{"formula": "Si-Ge bond breaking by OH⁻(aq) in SiGe modeled as a SiH2(GeH3)-GeH3 cluster", "case": "associative pathway, 2 additional explicit waters, etchant concentration 1 mol/L", "xc": "r²SCAN-D4/SMD//B3LYP-D4", "remark": "this method missed its lab check", "ΔG of the product complex vs. separated reactants (25 °C) [kJ/mol]": -59.2}